Calculated properties

A (1 0 0)-oriented surface of orthorhombic MgAl2GeN4 (Pmn21, no. 31) was studied in r²SCAN+rVV10, where its E_surf equals 2.39 J/m².
A (1 1 -2)-oriented surface of monoclinic Ta18WGe11 (C2, no. 5) was studied in r²SCAN, where its E_surf equals 1.85 J/m².
Within r²SCAN, a (01-18)-oriented surface of rhombohedral HgInAsSe (R3m, no. 160) is found to have an E_surf of 0.40 J/m².
Within r²SCAN, a (0 0 1)-oriented surface of orthorhombic Mn3Fe (Immm, no. 71) is found to have an E_surf of 2.14 J/m².